Calculated properties

With PBEsol, we obtain for a rutile cell of 16 TiO2 formula units with 2 Ti replaced with Al and 1 O atom removed (lowest arrangement found, (101) film strained 50% of the way to the lattice of SnO2, space group P1) (remark: not checked against measurements; the rutile cell can't hold a distortion that may lower it; for one orientation of the dopants) a lowest non-acoustic phonon frequency at the gamma point (47-atom cell, LO-TO splitting omitted) of 77 cm-1 and a frequency of the highest zone-center optical mode (47 atoms per cell, no LO/TO splitting) of 862 cm-1.

Calculations on perovskite-phase SrTiO3 with Hf occupying 1 of the Ti sites in 4 formula units (epitaxial (111) film, 0% in-plane biaxial strain, P1 symmetry) with PBEsol (remark: not checked against measurements; for one orientation of the dopants) yield a lowest non-acoustic phonon frequency at the gamma point (20-atom cell, LO-TO splitting omitted) of 35 cm-1 and a frequency of the highest zone-center optical mode (20 atoms per cell, no LO/TO splitting) of 828 cm-1.